transition-state theory on r2SCAN+rVV10 run on clean platinum (111) surface, reaction Hf(NMe2)4 → C8H23HfN4* + H* (by C-H scission; Hf(NMe2)4 = tetrakis(dimethylamido)hafnium) at a full inhibitor layer of bis(dimethylamino)dimethylsilane (bound by SiMe2(NMe2)2 → SiC6H17N2* + ½ H2; 1.2 per nm²), cell footprint 1.67 nm², gas pressure set to 10 Pa (remark: not checked against measurements; an unconfirmed saddle; assumes that the H is carried off; other bonds change too; with estimated vibrations) finished: log10 of net reaction events per site per second at 150 °C, disregarding competing reactions = 4.1, log10 of net reaction events per site per second at 250 °C, disregarding competing reactions = 3.7, log10 of net reaction events per site per second at 350 °C, disregarding competing reactions = 2.4
ωB97M-V//ωB97X-D3(BJ) run on H⁻ + Mg channel in DEA to gaseous MgH (remark: not checked against measurements) finished: thermodynamic threshold energy at 0 K = 0.39 eV
DFT-r2SCAN run on amorphous In-Zn oxide (In:Zn = 2:1), In atom (bonded to 5 O; 3.60 Å from the defect) at an O vacancy holding two H (charge 0; as two H on metals; the missing O was bonded to 4 In; nearest metals In at 2.1 Å, In at 2.2 Å, In at 2.7 Å, In at 3.0 Å and In at 3.5 Å) (remark: not checked against measurements; a learned potential made the glass; the structure isn't a minimum in HSE06; with the core hole its sign may differ) finished: ΔEB(In 1s, initial state) with respect to the pristine-film In average = 0.25 eV, In 1s binding energy shift without final-state effects, relative to the same atom in the absence of the defect = 0.13 eV
ωB97M-V//r2SCAN+rVV10 run on ZrF4 (β polymorph), (-111) surface, reaction Zr* + 4 F* → Zr vacancy + ZrF4(g) at a top Zr atom (originally bonded to 6 F), 1.80 nm² surface cell (remark: not checked against measurements) finished: energy cost of releasing the etch product from the surface into the gas phase = 2.74 eV
ωB97M-V//ωB97X-D3(BJ) run on gaseous WSCl⁻, anion of: chlorosulfidotungsten (remark: a ground state's spin is unsure) finished: multiplicity of the electronic ground state = 3
rev-vdW-DF2 run on the reaction Nb(N(CH3)2)5* → Nb(CH3NCH2)(N(CH3)2)4* + H* on Si-terminated NbSi2(10-12) (remark: this method missed its lab check) finished: activation barrier relative to the adsorbed reactant = 0.30 eV, apparent activation energy relative to the gas-phase reactant = -0.67 eV
RPBE//rev-vdW-DF2 run on (112) facet of tetragonal WSi2, Si-terminated, with adsorbed CO, surface cell area 1.24 nm² (remark: not checked against measurements; the surface itself rearranges; at best metastable in rev-vdW-DF2; lies above a mixture of thinner and denser layers in rev-vdW-DF2) finished: E_ads per adsorbate at 9.6 nm⁻² (average, negative = bound) = -0.18 eV
RPBE on r2SCAN+rVV10 geometries run on single Li adatom on freestanding graphene with one C vacancy, lattice expanded 4% in both in-plane directions (remark: the same calculation in r2SCAN+rVV10 missed its lab check) finished: binding energy at the global-minimum site with respect to the free atom, positive if bound = 2.95 eV, transition-state energy relative to the isolated atom, for passage through the sheet = -1.14 eV, energy of the most strongly bound site measured from the adatom state on the pristine sheet = -1.55 eV, transition-state energy of through-layer migration, adatom on the pristine layer as reference = 0.26 eV
harmonic transition-state theory on optB88-vdW//rev-vdW-DF2 run on the reaction NH3* → NH2* + H* on Al-terminated RuAl(100) (remark: the same calculation in rev-vdW-DF2 missed its lab check on barriers) finished: log10(kf/s⁻¹) at 200 °C = 3.4, log10(kf/s⁻¹) at 300 °C = 5.0, log10(kf/s⁻¹) at 400 °C = 6.1, log10(k_rev/s⁻¹) at 300 °C, per site at unit coverages = 0.4, base-10 logarithm of the reactive sticking coefficient at 300 °C = -2.9
harmonic transition-state theory on optB88-vdW//rev-vdW-DF2 run on the reaction MoOF3* → MoF3* + O* on Mo(111) (remark: the same calculation in rev-vdW-DF2 missed its lab check on barriers) finished: log10(kf/s⁻¹) at 200 °C = 5.6, log10(kf/s⁻¹) at 300 °C = 6.9, log10(kf/s⁻¹) at 400 °C = 7.8, log10(k_rev/s⁻¹) at 300 °C, per site at unit coverages = 3.5
r2SCAN+rVV10 run on amorphous SiO2 film surface with an areal OH density of 4.1/nm², reaction [C2H3O2]* + WF6 → F* + [C2H3O2]WF5 at a full inhibitor layer of acetic acid (bound by AcOH + OH* → C2H3O2* + H2O; 3.4 per nm²), less one molecule per cell,, 1.45 nm² supercell (remark: not checked against measurements; one patch of a glass that a learned potential made; the slab has a lower form) finished: reaction energy from the separated reactants to the adsorbed products = -1.03 eV, energy of the separated products relative to the separated reactants = -0.07 eV
r2SCAN+rVV10 run on bilayer α-In2Se3 (tetrahedral sides facing each other) sliding from AcBbA BcCaB to AcBbA CaAbC stacking, stacking order: bottom → top, anions: uppercase (remark: not checked against measurements; a layer's own planes slip at some shifts, so it may keep its form only by symmetry) finished: formation energy of a shear domain wall within the FK model = 0.670 eV/nm, EDW (tensile wall, FK model) = 1.221 eV/nm, tensile DW width (FK model) = 6.72 nm
DFT-r2SCAN run on amorphous InGaZnO4 (cooled at 270 K/ps), O atom (bonded to 3 Ga; 2.68 Å from the defect) at interstitial H (charge -1; as H on metal; nearest metals Ga at 1.6 Å, Ga at 2.3 Å, In at 2.5 Å, Ga at 3.0 Å and Ga at 3.2 Å) (remark: such values missed their lab check; a learned potential made the glass; usually not the lowest form at this charge) finished: ¹⁷O quadrupole coupling constant (C_Q) = 6.69 MHz, EFG tensor asymmetry = 0.32
r2SCAN+rVV10 run on a free-standing (110) film of 7 cation layers cut from zinc blende (F-43m) AlN, indexed on a 4.4 × 4.4 × 4.4 Å cell, bare (remark: not checked against measurements; the k-mesh can miss a band edge) finished: depth of the bulk conduction band minimum below the mean vacuum level of the two faces = 2.59 eV
DD-PBE0 run on N on O's site in amorphous In-Ga oxide (In:Ga = 1:1), at an O site originally bonded to Ga at 1.82 Å, In at 2.03 Å, Ga at 2.11 Å, Fermi level at the conduction band minimum, against ½N2 and ½O2 (remark: a learned potential made the glass; not checked against measurements, and a related check on crystals missed; one site in one model) finished: E_f (q = +1) = 5.55 eV
LAK ΔSCF on r2SCAN geometries run on amorphous oxide of In and Zn in the atomic ratio 1:1, quenched, defect-free, sample ID 4 (remark: such values missed their lab check; a learned potential made the glass) finished: offset of the average oxygen 1s minus indium 3d binding-energy difference from the crystalline In2O3 value = -0.09 eV, offset of the average oxygen 1s minus zinc 2p binding-energy difference from the crystalline ZnO value = -0.58 eV
DFT-r2SCAN run on Al substituting for Cu at the metastable form of the coincidence interface of Al-terminated θ-CuAl2(001) with N-terminated WC-type TaN(0001), substituting on the most open Cu site, one antisite atom per 1.08 nm², matched at 3:15 surface cells, rotated by 15°, TaN strained by 0.1% and -3.7% (remark: not checked against measurements; an idealized interface, with no sites tried inside the TaN; the clean interface may be only metastable; a lower structure may exist) finished: segregation energy relative to a substitutional site in bulk CuAl2 (negative = favorable segregation) = -0.90 eV
HISS run on monoclinic hafnium oxide (P21/c, no. 14), Y incorporated on the Hf sublattice (Y_Hf), M_tot = 1 μ_B at q = 0, M_tot = 0 μ_B at q = -1 (remark: the same atoms are lower as another defect) finished: mass-weighted structural difference ΔQ = (Σ mi ΔR_i²)^½ between charge states 0 and -1 = 3.68 amu^½ Å, largest shift in atomic position between the relaxed 0 and -1 charge states = 0.18 Å
DFT-r2SCAN run on amorphous In-Zn oxide (In:Zn = 1:3), O atom (bonded to 3 Zn; to 4 Zn without the defect; 1.67 Å from the defect) at interstitial H (charge -1; as a hydroxyl; nearest metals Zn at 2.3 Å, Zn at 2.4 Å, Zn at 2.5 Å, Zn at 2.7 Å and Zn at 2.9 Å) (remark: such values missed their lab check; a learned potential made the glass; it may ionize in a larger cell; metals trap two of the electrons, and in HSE06 such forms are almost never as stable as charge +1; includes a lasting rearrangement of the glass) finished: ¹⁷O quadrupole coupling constant (C_Q) = 2.31 MHz, EFG tensor asymmetry = 0.80
rev-vdW-DF2 on r2SCAN+rVV10 geometries run on Si36F8O68 model of FSG (SiOF) containing 7 atom % F, reaction Si-O + H2 → Si-H + H-O of one molecule with one Si-O bond, for one representative 1.62 Å Si–O bond, attacked Si coordinated by 4 O, leaving O by 2 Si, Si–O–Si angle 128° (remark: not checked against measurements; the glass is a bond-switching model) finished: energy of the unreacted molecule adjacent to the bond vs. the isolated molecule and guest-free glass = -0.14 eV
PBE0-D3(BJ) on r2SCAN+rVV10 geometries run on vitreous Hf2Si2O5N2, reaction Si-N + HF → Si-F + H-N of one molecule with one Si-N bond, one 1.69 Å Si-N bond singled out for a low TS, attacked Si center bearing 3 O and 1 N, outgoing N attached to 1 Si and 3 Hf with its other bonds 95°, 97° and 138° from the one that breaks (remark: a learned potential made the glass; the molecule falls apart with no barrier; the attacked bond doesn't fully break) finished: calculated Eg(Γ) of the product cell = 5.00 eV
ωB97M-V//ωB97X-D3(BJ) run on gas-phase dissociative electron attachment e⁻ + NEt → H2CN⁻ + CH3, parent molecule: ethylnitrene (remark: not checked against measurements) finished: thermodynamic threshold energy at 0 K = 0.48 eV
B2GP-PLYP-D3(BJ)//ωB97X-D3(BJ) run on the gas-phase dissociative ionization e⁻ + SiCl2(OMe2) → SiCl2⁺ + Me2O + 2 e⁻ (remark: not checked against measurements) finished: thermodynamic threshold energy at 0 K = 10.18 eV
B2GP-PLYP-D3(BJ)//ωB97X-D3(BJ) run on gas-phase dissociation MoMeCl → MoCl + CH3 (remark: not checked against measurements) finished: bond dissociation energy D_0 = 2.32 eV
DFT-PBEsol run on Al-site Ru at the commensurate RuAl(110)/3C-SiC(111) heterointerface, Si-terminated on the SiC side, 1 antisite/1.64 nm², 13:20 surface-cell match, twist angle 16.1°, strain in SiC of 0.8% and -1.3% (remark: the same calculation in r2SCAN missed its lab check; an idealized interface, with no sites tried inside the SiC; includes a transfer of charge that parted faces wouldn't have) finished: Rice–Wang change in the work of separation per antisite atom on the SiC fracture surface (negative if embrittling) = 2.47 eV
rev-vdW-DF2//r2SCAN+rVV10 run on clean β-Ga2O3(010), reaction Ga(acnac)2* + Hacnac(g) → Ga(acnac)3* + H* (on O) (acnac = 4-iminopent-2-en-2-olate) at a top Ga atom (originally bonded to 3 O), 1.37 nm² surface cell (remark: not checked against measurements; a state may be metastable; crowded by its periodic images; the surface is metastable, as it has a lower form) finished: reaction energy ΔE for taking up the ligand = -0.81 eV
DFT-r2SCAN run on beta-Si3N4 (P63/m), Si on N's site next to Ti on Si's site, charge +3, Cs symmetry, atom: the defect's Si, with 4 N and 1 Si as neighbours finished: highest single-atom vibrational wavenumber with all other atoms frozen = 706 cm^-1, middle principal Einstein frequency of the atom with the rest of the lattice held fixed = 579 cm^-1, Einstein wavenumber along the softest principal axis (all other atoms fixed) = 451 cm^-1
DFT-r2SCAN run on O vacancy with added H near the amorphous Al2O3/amorphous InGaZn4O7 interface, distance from interface 2 into the amorphous Al2O3: 0.4 Å (remark: one site in one model; a nearby site is lower; a lower state of another sort isn't counted; includes a wider rearrangement of the stack; an unsure charge correction; a lower structure may be missing; the passivant doesn't stay bonded at the defect; not checked against measurements) finished: reaction energy of passivation with H2 as the atomic reservoir, EF at midgap of amorphous InGaZn4O7 (negative if exothermic) = -1.98 eV
transition-state theory on rev-vdW-DF2//r2SCAN+rVV10 run on bare TiN(100), tricarbonyl(1,3-cyclohexadiene)ruthenium adsorbed on a full inhibitor layer of butanethiol (bound by BuSH → C4H9S* + ½ H2; 5.6 per nm²), 1.78 nm² cell, gas at 10 Pa (remark: not checked against measurements; its electronic state is in doubt; the reference layer relaxed to a lower form; with estimated vibrations) finished: log10 θ_mol,eq (fractional, non-reactive) at 250 °C = -11.6
DFT-PBEsol run on fluorinated wurtzite ZnO(10-10), with 11.9 F per nm², band of the Zn-F stretch of F bonded to two Zn (mixed with the antisymmetric Zn-F stretch of F bonded to two Zn; antisymmetric Zn-F stretch of F bonded to three Zn; one mode per cell), 1.3 nm² cell finished: mean length of the bonds involved in the stretch = 1.945 Å
DFT-PBEsol run on CoAl (Pm-3m), randomly placed Co atoms on Al sites, 11.8 per 100 lattice sites, or 24% of the Al sites, begun with parallel moments finished: density = 7.01 g/cm³, volume dilatation referred to a perfect lattice of as many sites (uncertain by no less than 0.5 percentage points) = -1.4 %
DFT-r2SCAN run on near-interface Ga dangling bond with three N back-bonds at Si3N4 on both polar faces of GaN, d = 0.6 Å into GaN, interface 1: Ga-polar GaN(0001)/Si3N4 (remark: one site in one model; a metastable level in HSE06; the defect moves or rebonds away from this site; the same calculation in HSE06 failed its lab check on Si and SiC) finished: Et − Ev (0/-1), GaN = 1.63 eV